First-principles data

Within PBEsol+DMFT, tetragonal RhIn6 (No. 123) is found to have a maximum long-time d-shell magnetic moment in the paramagnetic phase of 0.042 Bohr magnetons and a largest instantaneous d-electron local moment of 1.122 Bohr magnetons.
A (010)-oriented surface of monoclinic Pd5Au2Zn2 (No. 12) (slab thickness = 7.9 Å) was studied in HISS (remark: doubtful: it includes the strain energy of another functional's geometry), where its surface energy γ equals 1.31 J/m^2.
Within r2SCAN, a neutral S monovacancy (VS) (next to 3 Cd and 1 Zn) in trigonal CdZn3S2Te2 (No. 156) (pure-element reservoirs, 32-atom supercell) is found to have a defect formation enthalpy ΔH_f of 3.44 eV.
Within r2SCAN, a Zn-for-Co substitution (ZnCo) in tetragonal CoSi4 (No. 139) (substituted fraction x = 1/5) is found to have a cell length a of 3.740 angstrom, a unit-cell parameter c of 10.30 angstrom, an average nearest-neighbor distance at the 8-coordinate dopant site of 2.418 angstrom and a change in average atomic volume of 3.434 %.
Within HSE06, a (100)-oriented surface of tetragonal Co2WSi2 (No. 139) (slab thickness = 5.3 Å) (remark: doubtful: it includes the strain energy of another functional's geometry) is found to have a surface energy γ of 2.65 J/m^2.
A (11-20)-oriented surface of rhombohedral Zr3TaC2N2 (No. 166) (slab thickness = 4.8 Å) was studied in r²SCAN+SOC (remark: doubtful: it includes the strain energy of another functional's geometry), where its surface energy γ equals 3.29 J/m^2.
Within PBEsol, a neutral Al antisite on the Y site (AlY) in rhombohedral yttrium orthoaluminate (YAlO3) (No. 167) (40-atom supercell) is found to have a calculated max. energy gap near E_F of 4.789 eV and a calculated gap between the highest occupied and lowest unoccupied levels of 4.789 eV.
Ni substituting for Pt in PtCuAl (P-3m1) (1 in 12) was studied in r2SCAN, where its density of electronic states g(E) within roughly 0.4 eV on either side of the Fermi level equals 0.336 states/eV per atom.